Computed values

Task: estimate the r2SCAN shifted to the HSE06 gap result for CaCu2S2 (space group P-3m1, #164).
Answer: zero-frequency electronic refractive index 2.61, optical permittivity ε_opt 6.80, n at 589 nm 2.81, birefringence Δn at long wavelengths 0.053, birefringence at 589 nm 0.071 and direct-transition absorption onset at α = 1 × 10⁴ cm⁻¹ 2.52 eV

Task: estimate the r2SCAN+rVV10 result for La6IrSe3S2 (space group C2/m, #12).
Answer: La 5d electron count per atom (filled states) 2.1, centroid of the occupied La 5d PDOS (EF = 0) -3.11 eV, La 4f electron count per atom (filled states) 0.2, centroid of the occupied La 4f PDOS (EF = 0) -2.54 eV, Ir 5d electron count per atom (filled states) 8.0 and centroid of the occupied Ir 5d PDOS (EF = 0) -2.66 eV

Q: What does r2SCAN meta-GGA give for BaIn2GaSn (space group Imm2, #44)?
A: The In–Ga nearest-neighbor distance is 2.84 Å, the In–Sn nearest-neighbor distance is 2.87 Å, the In–In nearest-neighbor distance is 2.90 Å and the Ba–Ga nearest-neighbor distance is 3.63 Å.

Q: What does r2SCAN meta-GGA give for Hf3Fe4As4 (space group Pm, #6)?
A: The net magnetic moment μ is 0.00 μB per atom.

Task: estimate the r2SCAN meta-GGA result for HP-ErAgSn.
Answer: mean atomic volume 23.0 A^3/atom

Task: estimate the r2SCAN+U result for Na2CeCl5 (space group Cmcm, #63).
Answer: electron density-of-states effective mass 19 m_e, conduction band effective density of states Nc at 300 K 2e+21 cm^-3, spacing of the two lowest conduction bands in the spin channel of the CBM 0.00 eV, energy separation to the opposite-spin conduction band minimum 0.84 eV, hole density-of-states effective mass 27 m_e and VB effective density of states at 300 K 3.5e+21 cm^-3

Task: estimate the r2SCAN meta-GGA result for Rh2Zn2Ge (space group P4/mbm, #127).
Answer: average interband contribution to Im(ε) in the 800–2500 nm range 15

Task: estimate the r2SCAN meta-GGA result for CaTi2Bi2O (space group P4/mmm, #123).
Answer: average Ca Bader charge 1.43 e, average Ti Bader charge 1.35 e, average Bi Bader charge -1.36 e and average O Bader charge -1.41 e